Calculated properties

compound  symmetry  method  highest mode slope [cm-1/GPa]  highest mode Gruneisen parameter  least Gruneisen parameter of modes from 50 cm-1  bulk modulus [GPa]
Fe3Pt2  P4/mmm  DFT (r2SCAN)  2.5  1.70  1.7  208